First-principles data

crystal; theory; remark; result
single Cu adatom on 3% biaxially tensile-strained Mo(110); r2SCAN+rVV10; -; "closest Mo separation at the energetically most favourable adsorption site 2.49 Å; had at the global-minimum site (zero at the clean surface's outermost atom) 1.81 Å; Bader charge at the preferred adsorption site -0.32 e; magnitude of the adatom's Hirshfeld magnetic moment (spin only) at the lowest-energy site 0.00 Bohr magnetons"
single Ru adatom on Mo_1ML/Ru(0001) (pseudomorphic); r2SCAN+rVV10; the added element's arrangement is assumed; "nearest-neighbor Mo distance at the saddle point of the minimum-barrier hop 2.33 Å; saddle-point height over the outermost atom of the clean surface, lowest-energy hopping path 1.80 Å; Bader charge at the transition state for the most favourable hop -0.56 e; absolute value of the Hirshfeld-projected spin moment on the adatom, easiest-hop TS 0.00 Bohr magnetons"
a single Ru adatom on bare β-Mo2N(001); rev-vdW-DF2; -; "closest Mo separation at the energetically most favourable adsorption site 2.40 Å; had at the global-minimum site (zero at the clean surface's outermost atom) 1.33 Å; Bader charge at the preferred adsorption site -0.49 e; magnitude of the adatom's Hirshfeld magnetic moment (spin only) at the lowest-energy site 0.00 Bohr magnetons"
lone Mo adatom on a single pseudomorphic Mo layer supported on Ta(110); r2SCAN+rVV10; the added element's arrangement is assumed; "nearest-neighbor Mo distance at the saddle point of the minimum-barrier hop 2.31 Å; saddle-point height over the outermost atom of the clean surface, lowest-energy hopping path 1.76 Å; Bader charge at the transition state for the most favourable hop -0.10 e; absolute value of the Hirshfeld-projected spin moment on the adatom, easiest-hop TS 0.00 Bohr magnetons"